Simulation summary

| formula | space group | theory | remark | result |
|---|---|---|---|---|
| RuNbO4 | Cmmm | r2SCAN | the magnetic order is undecided | max. atomic moment 0.74 μB; saturation magnetisation μ_0M_s 0.20 T; unsigned degree of spin polarisation at EF 72 %; energy gain of the FM state over the most stable alternative spin configuration 3 meV per magnetic atom |
| monoclinic CuO8P2Sr2 | C2/m | r²SCAN+U | - | max. atomic moment 0.72 μB; saturation magnetisation μ_0M_s 0.00 T; energy gain of the FM state over the most stable alternative spin configuration -11 meV per magnetic atom |
| orthorhombic FeNbSi | Pnma | r²SCAN+rVV10 | - | max. atomic moment 2.31 μB; saturation magnetisation μ_0M_s 0.00 T; unsigned degree of spin polarisation at EF 0.00 %; energy gain of the FM state over the most stable alternative spin configuration -69 meV per magnetic atom |
| post-perovskite CaO3Rh | - | r2SCAN | the magnetic order is undecided | max. atomic moment 0.49 μB; saturation magnetisation μ_0M_s 0.21 T; unsigned degree of spin polarisation at EF 100 %; energy gain of the FM state over the most stable alternative spin configuration 2 meV per magnetic atom |